{"formula": "pyridine adsorbed on chlorinated α-Al2O3(0001), with 5.1 terminal Cl and 5.1 bridging OH per nm²", "case": "non-dissociative adsorption, θ = 0.73 nm⁻²", "xc": "r²SCAN+rVV10", "remark": "at best metastable, as a reacted form is lower in r2SCAN+rVV10", "minimum N-Al distance between adsorbate N and surface Al [Å]": 2.02, "largest change in C-N bond length on adsorption [Å]": 0.011, "largest adsorption-induced change in C-C bond length [Å]": -0.010}